First-principles data

Task: estimate the r²SCAN+rVV10 on rescaled r²SCAN geometries result for H migration by the interstitial mechanism in Ti2AlC (space group P63/mmc) (remark: not checked against measurements).
Answer: activation energy for migration in the (001) plane neglecting zero-point energy 0.39 eV and migration energy Em within the (001) plane including r2SCAN ZPE 0.35 eV

Task: estimate the DFT (r2SCAN) result for diffusion of interstitial chlorine in Ru₂Al₃ (space group I4/mmm, No. 139) (remark: not checked against measurements; reaching this path from the most stable site may cost more).
Answer: activation energy for migration in the (001) plane neglecting zero-point energy 1.76 eV and (001) in-plane migration barrier with zero-point correction 1.75 eV

Task: estimate the PBEsol on rescaled r²SCAN geometries result for diffusion of interstitial hydrogen in Ta₂C (space group P3̄m1, No. 164) (remark: not checked against measurements).
Answer: activation energy for migration in the (001) plane neglecting zero-point energy 0.43 eV and migration energy Em within the (001) plane including r2SCAN ZPE 0.48 eV

Q: What does r²SCAN+rVV10 on rescaled r²SCAN geometries give for diffusion of interstitial nitrogen in TiAl₃ (space group I4/mmm, No. 139) (remark: not checked against measurements)?
A: The activation energy for migration in the (001) plane neglecting zero-point energy is 1.49 eV and the migration energy Em within the (001) plane including r2SCAN ZPE is 1.48 eV.